crystal; symmetry; system; theory; remark; result
La4Mg3Ga; R-3m, rhombohedral; -; PET-OMAD-S (machine-learned potential); without LO-TO splitting; highest optical phonon frequency at Γ 200 cm^-1
Y2SnC; R-3m, rhombohedral; -; HSE06; -; "density of states within about 0.2 eV of the Fermi energy 0.233 states/eV per atom; average Fermi velocity 7.780 10⁵ m/s"
TiTaPtAl5; Pmm2, orthorhombic; -; PET-OMat-S (machine-learned potential); -; formation enthalpy -0.49 eV per atom
PtMnTe4; P2/m, monoclinic; -; vdW-DF-cx; not the ground state; magnetic moment 0.54 μB per atom
ordered ZnS0.5Se0.5; P3m1, trigonal; -; PBEsol; without LO-TO splitting; highest optical phonon frequency at Γ 304 cm^-1
TiSi5C6; P3m1, trigonal; -; PET-OMAD-S (machine-learned potential); -; "elastic constant C44 75.34 GPa; ν_VRH 0.251; speed of sound (longitudinal, polycrystalline) 10.36 km/s; vt (polycrystal) 5.979 km/s; elastic Debye temperature θD 894.7 K"
GaAl3N3As; Cm; -; SevenNet-0 (machine-learned potential); without LO-TO splitting; highest optical phonon frequency at Γ 580 cm^-1
Cd3HgS2Te2; P3m1; +2% uniaxial strain along [0001]; LDA; -; "energy relative to the unstrained structure 2.302 meV/atom; uniaxial stress σ (positive in tension) 1.300 GPa"